Calculated properties

Ba2HgSe2F2 in P-4m2 | SevenNet-0+D3(BJ) (machine-learned potential) | compression modulus 44 GPa
LaHfP2 in R-3m | PBEsol | compression modulus 113 GPa
TaCu in P21/m, on the lattice of TaRh | PBEsol | compression modulus 146 GPa
Sc2SbS in R-3m | r2SCAN | compression modulus 83 GPa
GeN in Pnnm | PBEsol | compression modulus 73 GPa
Rh21B6Sn2 in Fm-3m | MACE-MPA-0 (machine-learned potential) | compression modulus 247 GPa
AlGa2N2P in Imm2 | PBEsol | compression modulus 140 GPa
Y3Ni2ZnAl3 in P-62m | SevenNet-0 (machine-learned potential) | compression modulus 82 GPa
Hf5Ag3 in P4/mmm | PET-OMat-S (machine-learned potential) | compression modulus 108 GPa
Ti2NbMo3 in R-3m | PET-MAD-S 1.6 (machine-learned potential) | compression modulus 181 GPa
C24H12Cl6 in P-1 | rVV10 | compression modulus 11 GPa
Ti2Pt2In in P4/mbm | PET-OMat-S (machine-learned potential) | compression modulus 150 GPa
Ga3AlNAs3 in P3m1 | PBEsol | compression modulus 79 GPa
Pt10PbGe in Pmmm, on the lattice of Pt10SnPb | PET-MAD-S 1.6 (machine-learned potential) | compression modulus 176 GPa
ordered Ga0.2Al0.8P in I-4m2 | r2SCAN | compression modulus 90 GPa
Ir2NiSn in P4/mmm | SevenNet-0 (machine-learned potential) | compression modulus 208 GPa
Cd2Ge3O8 in C2/m | MACE-MPA-0 (machine-learned potential) | compression modulus 137 GPa
ZrIn2Ga in I4/mmm | HSE06 | compression modulus 93 GPa
BaOsF6 in R-3m | PBEsol | compression modulus 55 GPa
DyAuPd4 in F-43m | PET-OMat-S (machine-learned potential) | compression modulus 133 GPa
Sc5Bi4S in I4/mmm | SevenNet-0 (machine-learned potential) | compression modulus 58 GPa
Cs2TeCl4I2 in I4/m | PET-OMat-S (machine-learned potential) | compression modulus 4 GPa
CeNiPb in P6_3/mmc | PET-OMat-S (machine-learned potential) | compression modulus 73 GPa
Y2SnC in P6_3/mmc | r2SCAN | compression modulus 84 GPa